{"formula": "Ba3CaZn4Sn4", "sg": "C2/m", "xc": "GGA-PBEsol", "remark": "doubtful: the cell and its end members may not have kept one structure", "excess enthalpy over a mechanical mixture of P63/mmc BaZnSn and P63/mmc CaZnSn [meV atom⁻¹]": 14.25}